DFT results

rev-vdW-DF2 predicts that bilayer WSSe at the midpoint between AbA/BcB and AbA/CaC stacking (bottom layer S-W-Se, top layer Se-W-S, read upward) (layers pressed together at 1 GPa, registry given from bottom to top, anions as capital letters) (remark: not checked against measurements; sensitive to the choice of valence shells) has a generalized stacking fault energy (enthalpy) relative to AbA BcB of 20.45 meV per unit cell and a vertical separation between the closest atomic planes of neighboring layers of 3.220 Å.